Simulation summary

With HSE06, we obtain for a vacancy on the O sublattice in hexagonal lanthanum oxide (charge +1, spin 1/2, on the O site with 6 La at a mean 2.73 Å, about D3d symmetry, nucleus: O with 6 La at 2.69 to 2.76 Å, 5.11 Å from the atom with the most spin, mean of 2 alike) a ¹⁷O principal hyperfine coupling constant (smallest in magnitude) of -0.45 MHz, a ¹⁷O A-tensor eigenvalue of intermediate magnitude of -0.45 MHz, a largest-magnitude principal value of the ¹⁷O hyperfine tensor of -0.66 MHz and an A_iso^core(¹⁷O) of -0.03 MHz.
Calculations on monoclinic HfO2, space group P21/c, with Ti substituted on 6.25% of the cation sublattice (film constrained in plane to the (001) net of the polar phase, biaxially strained by 0%, own lowest-energy orientation, alloy modeled by one Hf30Ti2O64 SQS) with PBEsol (remark: not checked against measurements) yield a smallest pseudocubic lattice constant of 4.999 Å, an intermediate edge length of the pseudocubic cell of 5.219 Å and a length of the longest pseudocubic cell edge of 5.245 Å.
With rev-vdW-DF2, we obtain for RuCp2 adsorbed on Ru(10-15) precovered with 1.8 (Cp) per nm² (slab area 1.69 × 10⁻¹⁴ cm² per cell) (remark: this method missed its lab check on clean surfaces) an adsorption energy ΔE_ads (exothermic negative) of -2.10 eV.
With transition-state theory on optB88-vdW//r²SCAN+rVV10, we obtain for the reaction aniline → NHPh* + H* (by N-H scission, opening one of the surface's Si-O bonds) on dried amorphous SiO2, with strained, exposed Si and 1.4 free OH per nm² (1.45 nm² cell, gas at 10 Pa) (remark: r2SCAN+rVV10 missed its lab check on sticking probabilities; one patch of a glass that a learned potential made; the slab has a lower form) an Arrhenius activation energy referenced to the adsorbed state at 250 °C of 0.57 eV, a log10 of the rate constant from the adsorbed state in s⁻¹ at 250 °C of 7.6, a log10 k_r (reverse reaction, k_r in s⁻¹) at 250 °C of 5.1 and a log10 of the forward rate per site in s⁻¹ at 250 °C, ignoring the reverse reaction of 4.4.
Calculations on an In atom (with a share of the trapped electrons; neighbours O at 2.08, 2.11 and 2.13 Å; nearest metal Zn at 2.63 Å; 3.43 Å from the defect) at interstitial H (charge -1; as a hydroxyl; nearest metals Zn at 2.3 Å, Zn at 2.3 Å, Zn at 2.5 Å, In at 2.7 Å and In at 3.1 Å) in a-In–Ga–Zn–O with cation ratio In:Ga:Zn = 4:2:3 with LAK on r²SCAN geometries (remark: such values missed their lab check, which had only other elements; a learned potential made the glass; it may ionize in a larger cell; metals trap two of the electrons, and in HSE06 such forms are almost never as stable as charge +1) yield an indium-115 quadrupolar coupling C_Q of 172 MHz and a quadrupolar asymmetry parameter η_Q of 0.89.
Calculations on monoclinic Hf0.25Zr0.75O2, space group P21/c, with Ge substituted on 6.25% of the cation sublattice (0 GPa, Zr23Hf7Ge2O64 quasirandom supercell, single configuration) with HSE06 on r²SCAN+rVV10 geometries (remark: not checked against measurements) yield a HOMO offset relative to the polar orthorhombic Pca2_1 phase, with levels aligned at the anions of 0.03 eV and a conduction-band offset relative to the polar Pca21 phase (anion-aligned) of -0.24 eV.
Calculations on Co(cyclo[C(CHCH3)CHCHCHCH])(EtCp) adsorbed on Al/Co-terminated CoAl(110) with RPBE//rev-vdW-DF2 (remark: the same calculation in rev-vdW-DF2 missed its lab check) yield a ΔE_f (vs. Co(s), CH4(g), H2(g)) of 17.64 eV.
With RPBE ΔSCF on r²SCAN+rVV10 geometries, we obtain for a C atom (bonded to 3 H and C; 1.8 Å above the adsorbate-free surface's top heavy atom) of intact adsorbed C2H6 on (2×2)-O_fcc/Ir(111) at θ_O = 0.25 (0.98 nm⁻² coverage) an E_B(C 1s) (E_F = 0, calibrated to one experimental line) of 283.56 eV.